Simulation summary

Calculations on La$_6$CoSn$_2$ (#225) with r²SCAN yield a per-atom electron population of the occupied La(5d) states of 2.2, a band center ε_5d − E$_F$ of occupied La states of -1.65 eV, a per-atom electron population of the occupied La(4f) states of 0.2, a band center ε_4f − E$_F$ of occupied La states of -1.44 eV, a per-atom electron population of the occupied Co(3d) states of 7.8 and a band center ε_3d − E$_F$ of occupied Co states of -2.56 eV.